Computed values

Calculations on an ordered monolayer of the amine C6H7N (R-NH2 → RNH2*, R = phenyl) on bare Re(0001) substrate (4.36 molecules per nm², 2 per cell) with rev-vdW-DF2 (remark: this kind of calculation missed its lab check; such tilts were far too large; not every molecule is bonded to the surface) yield an average tail tilt angle from the surface normal of 42 degrees.
With rev-vdW-DF2, we obtain for an ordered monolayer of the alcohol C8H18O (R-OH → RO* + H*, R = octyl, H* on a surface anion) on pristine (010) surface of β-Ga₂O₃ (4.37 molecules per nm², 3 per cell) (remark: this kind of calculation missed its lab check; such tilts were far too large) an average tail tilt angle from the surface normal of 38 degrees.
With rev-vdW-DF2, we obtain for an ordered monolayer of the carboxylic acid C7H6O2 (R-COOH → RCOO* + H*, R = phenyl, H* on a surface anion) on bare tetragonal SrTiO3(001), TiO2-ended (4.95 molecules per nm², 3 per cell) (remark: this kind of calculation missed its lab check; such tilts were far too large) an average tail tilt angle from the surface normal of 15.3 degrees.
With rev-vdW-DF2, we obtain for an ordered monolayer of the phosphonic acid C11H26NO3P (R-PO(OH)2 → RPO3H* + ½ H2, R = 11-aminoundecyl) on bare (100) surface of TiN (3.2 molecules per nm², 2 per cell) (remark: this kind of calculation missed its lab check; such tilts were far too large) an average tail tilt angle from the surface normal of 56 degrees.
With rev-vdW-DF2, we obtain for an ordered monolayer of the amine C4H11N (R-NH2 → RNH2*, R = butyl) on bare WC(0001), ending in W (5.47 molecules per nm², 2 per cell) (remark: this kind of calculation missed its lab check; such tilts were far too large) an average tail tilt angle from the surface normal of 3 degrees.
With rev-vdW-DF2, we obtain for an ordered monolayer of the phosphonic acid C12H11O3P (R-PO(OH)2 → RPO3H* + ½ H2, R = biphenyl-4-yl) on bare Ta(110) substrate (4.35 molecules per nm², 2 per cell) (remark: this kind of calculation missed its lab check; such tilts were far too large) an average tail tilt angle from the surface normal of 5 degrees.
With rev-vdW-DF2, we obtain for an ordered monolayer of the thiol C11H25NS (R-SH → RS* + ½ H2, R = 11-aminoundecyl) on bare (110) surface of NiAl (3.46 molecules per nm², 2 per cell) (remark: this kind of calculation missed its lab check; such tilts were far too large) an average tail tilt angle from the surface normal of 54.5 degrees.
With rev-vdW-DF2, we obtain for an ordered monolayer of the sulfonic acid C10H5F17O3S (R-SO3H → RSO3* + ½ H2, R = 1H,1H,2H,2H-perfluorodecyl) on bare Ru(0001) (3.17 molecules per nm², 2 per cell) (remark: this kind of calculation missed its lab check; such tilts were far too large) an average tail tilt angle from the surface normal of 36.5 degrees.
With rev-vdW-DF2, we obtain for an ordered monolayer of the phosphonic acid C12H11O3P (R-PO(OH)2 → RPO3H* + ½ H2, R = biphenyl-4-yl) on bare Al(111) (4.84 molecules per nm², 2 per cell) (remark: this kind of calculation missed its lab check; such tilts were far too large) an average tail tilt angle from the surface normal of 8.5 degrees.
With rev-vdW-DF2, we obtain for an ordered monolayer of the carboxylic acid C7H6O2 (R-COOH → RCOO* + H*, R = phenyl, H* on a surface anion) on clean α-Al₂O₃(1-102) surface (2.74 molecules per nm², 2 per cell) (remark: this kind of calculation missed its lab check; such tilts were far too large) an average tail tilt angle from the surface normal of 51 degrees.
Calculations on an ordered monolayer of the sulfonic acid C10H5F17O3S (R-SO3H → RSO3* + H*, R = 1H,1H,2H,2H-perfluorodecyl, H* on a surface anion) on bare GeO₂(110) in the rutile structure (3.74 molecules per nm², 2 per cell) with rev-vdW-DF2 (remark: this kind of calculation missed its lab check; sensitive to the slab's thickness; such tilts were far too large) yield an average tail tilt angle from the surface normal of 17 degrees.